Simulation summary

formula, space group, functional, remark, formation energy referenced to the Cmcm phases of BaNiGa2 and BaCoGa2 [meV atom⁻¹]
Ga8NiCo3Ba4, "Cm, No. 8", HSE06, doubtful: it includes the strain energy of another functional's geometry, -0.269
Ga4NiCoBa2, "P-1, No. 2", r²SCAN+rVV10, doubtful: it includes the strain energy of another functional's geometry, -1.078
Ga8Ni3CoBa4, "Cm, No. 8", HISS, doubtful: it includes the strain energy of another functional's geometry, -1.121